Computed values

According to r2SCAN+rVV10, the reaction Hf(NMe2)4 → C8H23HfN4* + H* (by C-H scission; Hf(NMe2)4 = tetrakis(dimethylamido)hafnium) at a full inhibitor layer of methanesulfonic acid (bound by MeSO3H → CH3SO3* + ½ H2; 5.7 per nm²) on clean (0001) facet of Ru (1.57 nm² supercell) (remark: an inhibitor lifts off the surface, over an unknown barrier; includes a rearrangement of the surface; the inhibitors move aside, over an unknown barrier) has a d(C–H) of the reacting pair at the TS of 1.50 Å, a d(H–Ru) of the reacting pair at the TS of 2.82 Å and a d(C–Ru) of the reacting pair at the TS of 3.79 Å. According to r2SCAN+rVV10, the reaction HfCp(NMe2)3 → C11H22HfN3* + H* (by C-H scission; HfCp(NMe2)3 = (cyclopentadienyl)tris(dimethylamido)hafnium) at a full inhibitor layer of bis(dimethylamino)dimethylsilane (bound by SiMe2(NMe2)2 → SiC4H12N* + C2H6N*; 1.3 per nm²), less one molecule per cell, on bare W(110) (1.48 nm² cell) (remark: an unconfirmed saddle) has a d(C–H) of the reacting pair at the TS of 1.53 Å, a d(H–W) of the reacting pair at the TS of 1.83 Å and a d(C–W) of the reacting pair at the TS of 3.58 Å.